Computed values

rhombohedral SrSnO₃ (strontium stannate) (R3̄) (-3% [0001] uniaxial strain) was studied in PBEsol, where its mean transverse normal strain equals 0.624 %.